DFT results

LDA gives Mg and Zr co-doped wurtzite Al0.75Sc0.25N (2.08% and 2.08% of cation sites, respectively) (zero external stress, single Al34Sc12ZrMgN48 SQS cell, lowest-lying free (unconstrained) switching path found, 48-f.u. cell) (remark: not checked against measurements) a switching barrier of 70.0 meV per formula unit.